Computed values

Calculations on Pt5Rh (C2/m, #12) with DFT (PBEsol) (remark: without LO-TO splitting) yield a highest-frequency Γ mode without LO–TO splitting of 214 cm⁻¹.
Calculations on LuScN2 (C2/m) with HSE06 hybrid DFT yield a volume per atom of 12.4 Å³/atom.
Calculations on Ti2SSe3 (Pm) with rVV10 yield a density of electronic states g(E) within roughly 0.2 eV on either side of the Fermi level of 0.277 states/eV per atom.
With DFT-LDA, we obtain for CsCl-type InPd a density of electronic states g(E) within roughly 0.2 eV on either side of the Fermi level of 0.335 states/eV per atom, an avg. Fermi velocity vF of 10.26 10⁵ m/s and an energy per atom referenced to the P213 structure of 14.43 meV per atom.
With r2SCAN meta-GGA, we obtain for ordered Mo0.75W0.25N (P-6m2, #187) (uniaxially strained by -0.8% along [11-20]) a density of electronic states g(E) within roughly 0.2 eV on either side of the Fermi level of 0.498 states/eV per atom, a strain energy per atom of 1.078 meV per atom and a uniaxial normal stress (compression negative) of -4.419 GPa.
Calculations on NaLiAg2HfS4 (P-42m) (+2% biaxial strain in the (001) plane, other dimensions held) with rev-vdW-DF2 yield a strain energy per atom of 4.290 meV per atom and a mean in-plane stress (negative in compression) of 1.422 GPa.
Calculations on Ca2AuIn3 (Cm) with HSE06 hybrid DFT yield a density of electronic states g(E) within roughly 0.2 eV on either side of the Fermi level of 0.304 states/eV per atom.
With vdW-DF2, we obtain for SSc2Te2 (R-3m, #166) (remark: without LO-TO splitting) a highest-frequency Γ mode without LO–TO splitting of 250 cm⁻¹.
Calculations on CN2Nb6 (P-31m, #162) with DFT (PBEsol) yield a resistivity ρ at 300 K of 24.4 uOhm cm.
Calculations on PtRu3Y2 (R-3m, #166) with SevenNet-0 (machine-learned potential) yield a bulk modulus B of 182 GPa.
With LDA (VWN), we obtain for AlBGa2N4 (P-42m, #111) an electron effective mass m* of 0.30 m_e.
Calculations on Au2K3P2Rb (Pm, #6) with SevenNet-l3i5 (machine-learned potential) yield a Debye temperature from elastic constants of 137.7 K.
With MS0, we obtain for Cl6InLaLiNa (R3, #146) a reciprocal of the direction-averaged inverse hole effective mass of 4.016 m_e.
With PET-OMat-S (machine-learned potential), we obtain for As2CaMn2 (P-3m1, #164) (remark: not the ground state) a volume per atom of 19.4 Å³/atom.
Calculations on Al4S7Sr (C2/c, #15) with DFT (PBEsol) yield a formation energy from the elements of -1.27 eV atom⁻¹.
With HSE06 hybrid DFT, we obtain for AlLu (Pm-3m, #221) (uniaxially strained by -0.8% along [001]) a density of electronic states g(E) within roughly 0.2 eV on either side of the Fermi level of 0.338 states/eV per atom, an avg. Fermi velocity vF of 8.041 10⁵ m/s, a strain energy per atom of 0.311 meV per atom and a uniaxial normal stress (compression negative) of -0.522 GPa.
Calculations on ordered Ta0.5Nb0.5Pd (P4mm, #99) (lattice parameters set to TaVPd2 values) with PET-MAD-S 1.6 (machine-learned potential) yield a min. optical phonon freq. at Γ (imag. as negative) of 144.7 cm⁻¹.
With HSE06 hybrid DFT, we obtain for Mg2ScSn (P4/mmm, #123) (at 4 GPa) a min. optical phonon freq. at Γ (imag. as negative) of 157.2 cm⁻¹.
Calculations on CoCs2FS2 (P-3m1, #164) with SOGGA11 yield a reciprocal of the direction-averaged inverse hole effective mass of 3.791 m_e, a GH of 16.49 GPa, a VRH Young's modulus of 40.80 GPa, an elastic stiffness c11 of 60.07 GPa and an elastic stiffness c12 of 13.27 GPa.
With HSE06 hybrid DFT, we obtain for MoRh (P4/mmm, #123) a density of electronic states g(E) within roughly 0.2 eV on either side of the Fermi level of 0.393 states/eV per atom and an avg. Fermi velocity vF of 9.151 10⁵ m/s.
Calculations on La4N2Te3 (C2/c) (on the lattice of La4N2Se3) with HSE06 hybrid DFT yield a nearest-neighbor distance averaged over all atoms of 2.580 angstrom and a first-shell ⟨d⟩ at the Te site of 3.471 angstrom.
With DFT (PBEsol), we obtain for SrLaAu2Sb2 (P-3m1) a bulk modulus B of 63 GPa.
With MACE-MPA-0 (machine-learned potential), we obtain for BCu3S4 (I-42m, #121) a volume per atom of 16.1 Å³/atom.
Calculations on Ga3Al2BAs6 (P3m1) with M11-L yield a reciprocal of the direction-averaged inverse hole effective mass of 0.158 m_e.
With PET-MAD-S 1.6 (machine-learned potential), we obtain for Al4MgSr (P6/mmm, #191) (uniaxially strained by -1% along [11-20]) (remark: without LO-TO splitting) a highest-frequency Γ mode without LO–TO splitting of 325 cm⁻¹.
Calculations on ordered Sc0.5Al0.5N (P-4m2, #115) ((001)-plane biaxial strain: -1%) with r2SCAN meta-GGA (remark: without LO-TO splitting) yield a highest-frequency Γ mode without LO–TO splitting of 682 cm⁻¹.
With PET-OMat-S (machine-learned potential), we obtain for Fe7N2Ni (I4/mmm, #139) (remark: without LO-TO splitting) a highest-frequency Γ mode without LO–TO splitting of 640 cm⁻¹.
With r2SCAN meta-GGA, we obtain for Al5Ti (C2/m, #12) (lattice parameters set to NiAl5 values) a nearest-neighbor distance averaged over all atoms of 2.722 angstrom and an average distance from the Ti site to its 12 nearest neighbors of 2.733 angstrom.
Calculations on Ca3SeC3 (P-6m2) with HSE06 hybrid DFT yield a calculated band gap of 1.96 eV.
With r2SCAN meta-GGA, we obtain for Ge4SSe4Sn (R3m, #160) (uniaxially strained by -1% along [0001]) a unit-cell parameter a of 3.943 angstrom, a c-axis lattice parameter of 53.55 angstrom, a D_calc of 5.231 g/cm3, a nearest-neighbor distance averaged over all atoms of 2.644 angstrom, a shortest Se–neighbor distance in the first coordination shell of 2.635 angstrom and a first-shell Se bond distance (max.) of 3.155 angstrom.
Calculations on CaCuF6 (R-3) (+1.6% biaxial strain in the (0001) plane) with MS1 yield a total magnetic moment per atom of 0.12 μB per atom.
Calculations on RaSe2Sr (R-3m, #166) with optB88-vdW yield a volume per atom of 35.0 Å³/atom.